Within vdW-DF-C09, BaRh3Zn2 [P6/mmm, No. 191] (-3.6% biaxial strain parallel to (0001)) is found to have a volume of 17 Å^3/atom. Within hybrid DFT (HSE06), Cu2HfSSe2 [C2/m] (+1.2% uniaxial strain along [010]) is found to have a calculated minimum direct energy gap of 1.767 eV, an E_strained − E_unstrained of 0.653 meV/atom and a longitudinal stress in uniaxial tension (+) or compression (−) of 0.998 GPa. Within DFT-PBEsol, AsPdRu [F-43m, No. 216] (keeping the RuPdP lattice) is found to have a N(E) within ~0.2 eV of EF of 0.366 states/eV per atom and a mean Fermi speed of 7.581 10⁵ m/s. Within DFT (r2SCAN), ordered Hg0.2Zn0.8S0.4Te0.6 [Cm, No. 8] is found to have a volume of 26 Å^3/atom. Within HSE12, ordered NaAl0.25Ga0.75O2 [P1, No. 1] (keeping the Cu4AlGa3O8 lattice) is found to have a calculated energy gap of 5.9 eV. Within DFT (r2SCAN), Cs2Li2RhO4 [Immm] (+3% biaxial strain in the (001) plane, other dimensions held) is found to have an average nearest-neighbor distance of 2.200 Å, a d_min(Cs–first shell) of 3.190 Å and a d_max from Cs to its first coordination shell of 3.719 Å. Within r2SCAN+rVV10, Ge2S3 [R-3] is found to have a calculated energy gap of 0.4 eV. CdHg2S2Se [R3m, No. 160] (-0.75% biaxial strain parallel to (0001)) was studied in GAM, where its volume equals 29 Å^3/atom. Within DFT-PBEsol, Co2GePdSi2 [P4/mmm, No. 123] (at p = 12 GPa) is found to have a N(E) within ~0.2 eV of EF of 0.650 states/eV per atom, a near-EF spin polarization of -35.42 % and a max. atomic spin moment ms of 0.440 μB. Within DFT (LDA), ordered Ba0.25Ca0.75O [Cmmm, No. 65] (at p = 3 GPa) is found to have a calculated minimum direct energy gap of 2.435 eV. Within DFT-PBEsol, CsGeI6Sb [P312, No. 149] is found to have a calculated energy gap of 2.3 eV. monoclinic AlNbO4 was studied in r2SCAN+rVV10, where its calculated minimum direct energy gap equals 4.190 eV. Within r2SCAN+rVV10, C18H4I4N4S4 [P-1] (remark: doubtful) is found to have an electron effective mass m* of 1.68 m0. Within evGW0@r2SCAN, C7H4BrNS [P2_1, No. 4] (at p = 4.5 GPa) is found to have a calculated minimum direct energy gap of 3.991 eV. Within DFT (LDA), HgMgZr [P4/nmm, No. 129] is found to have a ΔEf of -0.3 eV per atom. Within hybrid DFT (HSE06), FeH3Na [P6_3/mmc, No. 194] (all spins aligned parallel) is found to have a calculated energy gap of 0.0 eV.